According to DFT (r2SCAN), amorphous Al75W25 (at.%) (remark: a learned potential made the glass; some cells are partly ordered; this method failed its lab check) has a total thermal conductivity at 300 K of 3.20 W/(m K), an electronic thermal conductivity at 300 K of 2.64 W/(m K) and a vibrational thermal conductivity at 300 K of 0.56 W/(m K).